Calculated properties

a shorted capacitor of polar (Pca21) Hf0.5Zr0.5O2 (001) between O-ended RuO2(100) electrodes, 8 cation planes thick, ordered alloy, rutile RuO2 strained to fit the film, abrupt single-domain model, polarization counted from cubic fluorite, with 1/2 O added for each outermost cation at its top interface | LDA on r2SCAN+rVV10 geometries (remark: not checked against measurements; sensitive to spin; such voltages were far off in lab checks, mostly with the wrong sign) | V_built-in (top-electrode minus bottom-electrode electron barrier, zero electric displacement) 1.34 V
rutile SnO2, Sb–vacancy complex (Sb(Sn)–V(Sn)), charge -2, spin 1/2, about C1 symmetry, nucleus: O with 3 Sn at 2.07 to 2.09 Å, 2.62 Å from the atom with the most spin | r2SCAN on HSE06 geometries (remark: not fully relaxed) | ¹⁷O nuclear quadrupole coupling e²Qq/h 5.21 MHz | spin density integrated over the atom's Voronoi cell 0.088 electrons
reaction MoI* → Mo* + I* on Si-terminated Mo3Si(110) precovered with 11.8 Si per nm², 1.35 nm² cell | harmonic transition-state theory on r2SCAN+rVV10//rev-vdW-DF2 (remark: the same calculation in rev-vdW-DF2 missed its lab check on clean surfaces' barriers; the surface itself rearranges; the barrier may be too high, as the path starts above the reactants' lowest state) | log10 of the forward rate constant in s⁻¹ at 200 °C 5.9 | log10 of the forward rate constant in s⁻¹ at 300 °C 7.0 | log10 of the forward rate constant in s⁻¹ at 400 °C 7.8 | log10 of the reverse rate constant in s⁻¹ at 300 °C, per site at unit coverages 9.5
H-terminated Si(100)-(2×1) (initially one H per dimer atom) with 5.1 H atoms per nm² replaced by I, recoil ejection of SiI from the surface, kick along the outward normal to the group SiI as a whole, which has 3 Si-Si bonds to the surface and whose Si lies 2.35 Å below the highest atom, 1.18 nm² cell at 0 K | r2SCAN (remark: this method missed its lab check on differences between elements' cohesive energies) | ΔE for removal of neutral SiI to infinity (all atoms frozen) 6.10 eV
non-crystalline Al2O3 layer over a non-crystalline InGaZn4O7 underlayer, O atom (bonded to 3 Al at 1.81 to 1.87 Å; 2.6 Å from the defect's centre; 1.5 Å into the amorphous Al2O3 from the interface) at an O vacancy with added F (charge +1; 1.0 Å into the amorphous InGaZn4O7 from the interface) in a stack | PBEsol ΔSCF on HSE06 geometries (remark: atoms' shifts narrowly missed their lab check; one small model of the interface; includes a wider rearrangement of the stack) | O 1s binding energy shift with respect to the same atom without the defect 1.12 eV | O 1s chemical shift due to initial-state effects, relative to the same atom in the defect-free system 0.77 eV | final-state term of ΔE_B(O 1s) relative to the same atom in the defect-free model 0.35 eV
bare Ru(0001), band of the N-H stretch of NH bonded to three Ru (one mode per cell) at the reacting site after the step NH2* → NH* + H* (earlier: NH2 is adsorbed alone), 1.0 nm² cell | PBEsol (remark: the product may have lower forms) | average interatomic distance in the bonds that stretch 1.029 angstrom
insertion SiBr4(g) + GeH2(g) → GeH2BrSiBr3(g) | r2SCAN-D4//ωB97X-D3(BJ) (remark: the same calculation in ωB97M-V missed its lab check on activation energies) | H(TS) − H(separated reactants) at 298 K on the singlet (S = 0) surface -19.0 kJ mol⁻¹
hydroxyl-covered m-HfO2(-111) with terminal OH at 2.3/nm², bridging OH at 2.3/nm² and H2O at 2.3/nm², adsorbed product of the step O-H* + Ti(OiPr)4 → O-Ti(OiPr)3* + iPrOH, coverage 0.76 per nm² | r2SCAN on r2SCAN+rVV10 geometries (remark: the product may have lower forms) | adsorption-induced vacuum level shift ΔE_vac (relative to the surface without adsorbate) -0.28 eV